Formula	Case	Theory	Remark	Molecular adsorption energy (negative if bound) [eV]
amorphous SiO2 with 4.1 Si-CH3 groups/nm²	tricarbonyl(trimethylenemethane)ruthenium adsorbed, 1.45 nm² supercell	ωB97M-V//r2SCAN+rVV10	not checked against measurements; one patch of a glass that a learned potential made; the slab may have a lower form	-0.58